DFT results

With transition-state theory on HSE06-D3(BJ)//r²SCAN+rVV10, we obtain for the reaction Cl* + H* → HCl(g) (recombinative desorption; both atoms leave one Ge atom) with both atoms from the first of two neighbouring top atoms that aren't dimerised (GeH-Cl and GeH-H) on otherwise H-passivated Ge(001)-2×1 surface (lateral cell area of 2.56 nm²) (remark: r2SCAN+rVV10 missed its lab check on barriers) a log10 of the rate constant of crossing the barrier in s⁻¹ (300 °C) of -3.2, a log10 of the rate constant of crossing the barrier in s⁻¹ (400 °C) of -0.7 and a log10 of the rate constant of crossing the barrier in s⁻¹ (500 °C) of 1.2.
Calculations on the gas-phase reaction Ge(OMe)2 → GeH(OMe) + HCHO with r²SCAN-D4//PBE0-D3(BJ) (remark: not checked against measurements; the saddle lies below the separated products) yield an activation enthalpy at 298 K (one step) of 167.6 kJ/mol.